Computed values

Within rMS-RPBEl, Tl4Se5Te (space group I4/m) (at 0.5 GPa) is found to have a theoretical band-gap energy of 0.0 eV. copper indium sulfide (space group Fdd2, No. 43) (I-4 order) was studied in HSE06 (remark: doubtful: it includes the strain energy of another functional's geometry), where its relative energy vs. I-42d ordering equals 0.008 meV atom⁻¹. SnNiRhSc (space group F-43m, No. 216) was studied in PET-OMat-S (machine-learned potential), where its modulus of rigidity (Hill average) equals 31.03 GPa, its Hill-averaged Young's modulus equals 86.65 GPa, its elastic constant C11 equals 207.9 GPa, its elastic constant C12 equals 76.19 GPa, its elastic constant C13 equals 132.9 GPa and its elastic constant C33 equals 151.2 GPa. Y2SeO6 (space group I-42m, No. 121) was studied in MACE-MPA-0 (machine-learned potential), where its E_form equals -2.4 eV atom⁻¹. MnMgSe2 (space group P-4m2, No. 115) (at 6 GPa) was studied in SevenNet-l3i5 (machine-learned potential) (remark: doubtful: it relaxed to a cell whose proportions differ from the given one's by over 8%), where its V/N equals 24 Å³/atom. Within BEEF-vdW, Cd5Ir2Ba (space group Immm, No. 71) is found to have a theoretical band-gap energy of 0.0 eV. Within PET-OMat-S (machine-learned potential), HfAu2Rb2Te4 (space group C2/m, No. 12) (remark: without LO-TO splitting) is found to have a maximum zone-center phonon frequency (no LO-TO splitting) of 135 cm⁻¹. SrScAgSSe2 (space group Cmcm) was studied in HSE06, where its theoretical smallest valence-to-conduction band gap at the same k-point equals 2.269 eV. ScInAl2N4 (space group Cmmm) was studied in HSE06, where its length of lattice vector a equals 6.140 Å, its unit-cell parameter b equals 8.690 Å, its c lattice constant equals 3.092 Å, its volumetric mass density equals 5.431 g/cc, its ⟨dNN⟩ equals 2.162 Å and its min. Al–1NN distance equals 2.173 Å. TaFeLaBaO6 (space group I-4, No. 82) was studied in r²SCAN, where its mean density of states in a window of roughly ±0.2 eV centred on EF equals 0.375 states/eV per atom, its degree of spin polarisation around EF equals -100 % and its maximum atom-resolved spin moment equals 3.689 μ_B. MnMgRb2F6 (space group P4/mmm, No. 123) was studied in MACE-MPA-0 (machine-learned potential) (remark: not the ground state), where its V/N equals 15 Å³/atom. Within vdW-DF3-opt1, CI2Se4 (space group Pna21, No. 33) is found to have a theoretical band-gap energy of 1.4 eV. W2Cu5Pt7Au2 (space group I-42m) was studied in EAM (force field), where its B0 equals 213 GPa. Within MS0, CoPtAg2Al4 (space group P4mm) (remark: doubtful: it includes the strain energy of another functional's geometry) is found to have an E_form of -0.5 eV atom⁻¹. ordered In0.25Ga0.75Sb0.75As0.25 (space group R3m, No. 160) was studied in HSE06, where its theoretical band-gap energy equals 0.5 eV. Within AM05, InK2 (space group P6/mmm, No. 191) is found to have a mean density of states in a window of roughly ±0.2 eV centred on EF of 0.668 states/eV per atom, an average vF of 3.769 10⁵ m/s, a modulus of rigidity (Hill average) of 4.32 GPa, a Hill-averaged Young's modulus of 11.39 GPa, an elastic constant C11 of 21.53 GPa and an elastic constant C12 of 10.95 GPa.